DFT results

W3Ir (No. 223) by BEEF-vdW => bulk modulus 309 GPa